Computed values

Calculations on H interstitial near the nitrided SiO2/4H-SiC interface on the polar (0001) and (000-1) faces (depth 1.1 Å in a-SiO2 from interface 1, Si-face 4H-SiC(0001)/nitrided SiO2, binds to 1 C in charge state +2 and to 1 Si in charge state -1) with HSE06 (remark: one site in one model; this method missed its lab check; includes rebonding) yield a fixed-geometry 0 → -1 level above the valence-band edge of 4H-SiC of 3.39 eV, a Franck-Condon relaxation energy in charge state -1 after the vertical transition from 0 of 1.23 eV and a ΔQ = (Σ mi ΔR_i²)^½ between charge states 0 and -1 of 8.9 amu^½ Å.